With DFT-HSE06, we obtain for a complex of substitutional barium on the hafnium site and hydrogen at an interstitial site in monoclinic HfO2 (P21/c, monoclinic) (charge 0, spin 1/2, about C1 symmetry, nucleus: Hf with 7 O at 1.98 to 2.35 Å, 2.28 Å from the atom with the most spin) (remark: this charge is never the stable one; the isotropic part lacks core polarization) an A_iso(¹⁷⁷Hf) of -20.4 MHz and a ¹⁷⁷Hf anisotropic hyperfine parameter b (A∥ = a + 2b) of -0.61 MHz.